Calculated properties

Calculations on the (001) surface of Sr3Ca4O5(O2)2 (I4/mmm) with r2SCAN yield an ionization potential of 5.18 eV.